First-principles data

According to r2SCAN, Sc3Ti2NbN6 [C2/m] has an interband ε2 (3 eV) of 3.2 and an interband ε2 (5 eV) of 6.0.